Computed values

[r2SCAN+D3(BJ)] GeSeTe [Immm], at 1.5 GPa: d_max from Te to its first coordination shell = 2.587 Å, volume strain εV = -4.815 %
[r2SCAN] ordered Cd₀.₂Hg₀.₈Se₀.₆S₀.₂Te₀.₂ [C222₁, orthorhombic], -1% biaxial strain parallel to (010): d_max from Te to its first coordination shell = 2.809 Å, relative change in the (010) interplanar spacing = 1.507 %
[r2SCAN+D3(BJ)] SnTeS4 [P-1], +1% biaxial strain in the (100) plane: d_max from Te to its first coordination shell = 2.853 Å, relative change in the (100) interplanar spacing = -0.657 %
[HSE06+D3] W2TiS5Te [Cm], -0.5% biaxial strain in the (001) plane: d_max from Te to its first coordination shell = 2.787 Å, relative change in the (001) interplanar spacing = 0.396 %